Computed values

compound & symmetry & case & theory & remark & result \\
\hline
amorphous multicomponent oxide with In, Ga and Zn cations in a mole ratio of 1:2:1 & - & O atom (bonded to 1 In, 1 Ga and 1 Zn; 2.98 Å from the defect) at an O vacancy (charge 0; the missing O was bonded to 1 In, 2 Ga and 1 Zn; nearest metals Ga at 1.6 Å, In at 1.7 Å, Ga at 2.1 Å, Zn at 2.5 Å and Zn at 3.6 Å) & LAK on r²SCAN geometries & such values missed their lab check; a learned potential made the glass & ¹⁷O C_Q 4.76 MHz \\
Si2ON2 & Cmc21 & Cu on Si's site & DFT-r2SCAN & - & shortest Cu–N separation, defect charge -3 1.93 Å; Cu dopant offset from the lattice site at q = -3 0.11 Å \\
Si$_{4}$O$_{5}$N$_{2}$ in the amorphous state & - & one CH4 molecule & transition-state theory on PBE0-D3(BJ) on r²SCAN+rVV10 geometries & not checked against measurements; a learned potential made the glass; uncertain by an order of magnitude or more; a real film may be far more permeable & base-10 logarithm of the dilute-gas permeability P in mol/(m s Pa) at 25 °C, median across 5 cells -64.6; base-10 logarithm of the dilute-gas permeability P in mol/(m s Pa) at 200 °C, median across 5 cells -46.6; base-10 logarithm of the dilute-gas permeability P in mol/(m s Pa) at 400 °C, median across 5 cells -37.2; base-10 logarithm of the dilute-gas permeability P in mol/(m s Pa) at 900 °C, median across 5 cells -27.7 \\
wurtzite AlN with Ca on 16.7% of the cation sites and Ti on 16.7% of the cation sites & - & stress-free, one quasi-random Al32Ca8Ti8N48 cell & r²SCAN+rVV10 & not checked against measurements & unit-cell edge length a 3.250 Å; unit-cell edge c 5.098 Å \\
amorphous In-Zn mixed oxide with a molar In-to-Zn ratio of 1:1 & - & Zn atom (bonded to 4 O; 3.97 Å from the defect) at interstitial H (charge +1; as a hydroxyl; nearest metals Zn at 2.4 Å, Zn at 2.6 Å, In at 2.6 Å, In at 2.8 Å and In at 3.0 Å) & DFT-r2SCAN & such values missed their lab check; a learned potential made the glass & nuclear quadrupole coupling constant C_Q of ⁶⁷Zn 16.7 MHz; EFG asymmetry parameter η 0.75 \\
Al-terminated γ-TiAl(110) with one Al atom replaced by I at a depth of 5.5 Å & - & indices of the four-atom cell & r²SCAN+rVV10 on rescaled rev-vdW-DF2 geometries & the same calculation in rev-vdW-DF2 missed its lab check on pure metals; the slab may have a lower magnetic state & E$_{sub}$ (I from HI(g) − ½H$_{2}$(g), Al to Al(s)) 2.47 eV \\
CHNH* → CNH* + H* on the Si-terminated tetragonal MoSi$_{2}$(112) surface & - & - & optB88-vdW//rev-vdW-DF2 & the same calculation in rev-vdW-DF2 missed its lab check & E$_{TS}$ − E$_{IS}$, with the adsorbed reactant as initial state 1.12 eV \\
beta-silicon nitride & - & H–P defect pair (H$_{\mathrm{i}}$–P$_{\mathrm{Si}}$), charge +1, spin 1/2, about C1 symmetry, nucleus: P with 4 N at 1.65 to 1.66 Å, part of the defect, 3.11 Å from the atom with the most spin & r²SCAN on HSE06 geometries & this charge is never the stable one & integrated spin magnetization in the atom's Voronoi volume 0.002 electrons \\
Ba-substituted polar orthorhombic HfO$_{2}$ with Ba on 3.12% of cation sites and 1.56% of the O sites vacant to compensate it & - & clamped to the polar phase's (001) plane at -1% biaxial strain, in its own lowest orientation, one quasi-random Hf31BaO63 cell & HSE06 on r²SCAN+rVV10 geometries & not checked against measurements & film energy relative to the polar orthorhombic phase (Pca2_1) film 0.0 meV per formula unit \\
polar orthorhombic (Pca21) Hf$_{0.5}$Zr$_{0.5}$O$_{2}$ with Te on 12.5% of the cation sites & - & stress-free, one quasi-random Hf14Zr14Te4O64 cell, uniform polarization reversal with oxygen crossing the cation planes, through Pbcm & DFT-PBEsol & the same calculation in r2SCAN+rVV10 missed its lab check; real films switch at far lower fields & intrinsic coercive field from the maximum slope of the switching path, forward 17.7 MV/cm; E$_{c}$ (intrinsic, max. path slope, backward) 18.3 MV/cm \\
vacancy-compensated Sc-doped Hf$_{0.5}$Zr$_{0.5}$O$_{2}$ in the antipolar Pbca structure, 6.25% Sc on cation sites, 1.56% V_O on O sites & - & clamped to the polar phase's (111) plane at +2% biaxial strain, in its own lowest orientation, one quasi-random Hf15Zr15Sc2O63 cell & r²SCAN+rVV10 & - & volume per cation 34.12 Å3; average biaxial film stress σ$_{f}$ (compressive negative) 7.6 GPa \\
P42/nmc-phase Hf$_{0.5}$Zr$_{0.5}$O$_{2}$ whose cation sites are 6.25% Co and whose O sites are 3.12% vacant, the vacancies compensating the dopant & - & stress-free, one quasi-random Hf15Zr15Co2O62 cell & DFT-r2SCAN & not checked against measurements & smallest pseudocubic lattice constant 5.075 Å; median of the three pseudocubic lattice parameters 5.082 Å; longest cell edge in the pseudocubic setting 5.172 Å \\